{"compound": "BiSb3Te6", "space_group": "Pm", "system": "sheet, 2 layers", "method": "hybrid DFT (HSE06)", "ionization energy [eV]": 4.9}
{"compound": "Pb5S3Se2", "space_group": "R-3m", "system": "(11-20)-oriented surface, 8.5 Å film", "method": "DFT-PBE", "remark": "doubtful: it includes the strain energy of another functional's geometry", "specific surface energy [J/m²]": 0.3}
{"compound": "In5N2P3", "space_group": "R3m", "method": "DFT-PBEsol", "electronic DOS in a window of about ±0.2 eV centered on the Fermi energy [states/eV per atom]": 0.099}
{"compound": "ZnMnTe2", "space_group": "Pnnm", "system": "(001)-oriented surface, 8.3 Å film", "method": "DFT-PBE", "electronic DOS in a window of about ±0.4 eV centered on the Fermi energy [states/eV per atom]": 0.361, "spin polarization ratio near the Fermi energy [%]": 0.43, "largest on-site spin moment [μ_B]": 4.263}